Calculated properties

DFT-r2SCAN predicts that Cr4SnSe8 (R-3m) has a square root of the c-axis mean-square displacement (MSD) of Cr at 298 K of 0.110 Å, a root mean square atomic displacement (Cr, ⊥ c, 298 K) of 0.105 Å, a square root of the c-axis mean-square displacement (MSD) of Sn at 298 K of 0.099 Å, a root mean square atomic displacement (Sn, ⊥ c, 298 K) of 0.128 Å, a square root of the c-axis mean-square displacement (MSD) of Se at 298 K of 0.114 Å and a root mean square atomic displacement (Se, ⊥ c, 298 K) of 0.104 Å. DFT-r2SCAN gives HfTiSnO6 (P42nm) a square root of the c-axis mean-square displacement (MSD) of Hf at 298 K of 0.055 Å, a root mean square atomic displacement (Hf, ⊥ c, 298 K) of 0.067 Å, a square root of the c-axis mean-square displacement (MSD) of Ti at 298 K of 0.058 Å, a root mean square atomic displacement (Ti, ⊥ c, 298 K) of 0.070 Å, a square root of the c-axis mean-square displacement (MSD) of Sn at 298 K of 0.051 Å and a root mean square atomic displacement (Sn, ⊥ c, 298 K) of 0.059 Å. r2SCAN+U gives BaLaCrO4 (I4mm) a square root of the c-axis mean-square displacement (MSD) of O at 298 K of 0.088 Å and a root mean square atomic displacement (O, ⊥ c, 298 K) of 0.094 Å. r2SCAN+U gives calcite-type iron(III) borate a square root of the c-axis mean-square displacement (MSD) of Fe at 298 K of 0.063 Å, a root mean square atomic displacement (Fe, ⊥ c, 298 K) of 0.060 Å, a square root of the c-axis mean-square displacement (MSD) of B at 298 K of 0.071 Å, a root mean square atomic displacement (B, ⊥ c, 298 K) of 0.060 Å, a square root of the c-axis mean-square displacement (MSD) of O at 298 K of 0.078 Å and a root mean square atomic displacement (O, ⊥ c, 298 K) of 0.063 Å. DFT-r2SCAN predicts that LaNi2Al5 (Immm) has an rms vibrational amplitude of La in the a direction at 298 K of 0.071 Å, a root-mean-square displacement of lanthanum atoms along b at 298 K of 0.089 Å, a square root of the c-axis mean-square displacement (MSD) of La at 298 K of 0.080 Å, an rms vibrational amplitude of Ni in the a direction at 298 K of 0.072 Å, a root-mean-square displacement of nickel atoms along b at 298 K of 0.070 Å and a square root of the c-axis mean-square displacement (MSD) of Ni at 298 K of 0.072 Å. DFT-r2SCAN gives CdGeN2 (Pna21) an rms vibrational amplitude of N in the a direction at 298 K of 0.073 Å, a root-mean-square displacement of nitrogen atoms along b at 298 K of 0.069 Å and a square root of the c-axis mean-square displacement (MSD) of N at 298 K of 0.071 Å. DFT-r2SCAN gives Ca3Si2O7 (tricalcium disilicate) (P21/c) an rms vibrational amplitude of O in the a direction at 298 K of 0.098 Å, a root-mean-square displacement of oxygen atoms along b at 298 K of 0.089 Å and a square root of the c-axis mean-square displacement (MSD) of O at 298 K of 0.095 Å. DFT-r2SCAN gives ZrCoSn (P-62m) a square root of the c-axis mean-square displacement (MSD) of Zr at 298 K of 0.067 Å, a root mean square atomic displacement (Zr, ⊥ c, 298 K) of 0.069 Å, a square root of the c-axis mean-square displacement (MSD) of Co at 298 K of 0.097 Å, a root mean square atomic displacement (Co, ⊥ c, 298 K) of 0.068 Å, a square root of the c-axis mean-square displacement (MSD) of Sn at 298 K of 0.069 Å and a root mean square atomic displacement (Sn, ⊥ c, 298 K) of 0.065 Å.